With HSEsol, we obtain for orthorhombic Ag3BrI2 (space group Imm2, No. 44) an electron band mass of 0.22 m0.
Calculations on the (1 0 0) face of tetragonal Mg2LaZn4 (space group I4/mmm, No. 139) (10.4 Å film) with HSE06 hybrid DFT yield a calculated bandgap of 0.00 eV.
With GGA-PBEsol, we obtain for orthorhombic CrRh2 (space group Cmcm, No. 63) a lowest Γ-point phonon frequency excluding acoustic modes (imaginary reported as negative) of 116.9 cm^-1.
With r2SCAN meta-GGA, we obtain for the (0 0 1) face of orthorhombic MgRh2Si (space group Cmcm, No. 63) (17.5 Å film) a calculated bandgap of 0.00 eV.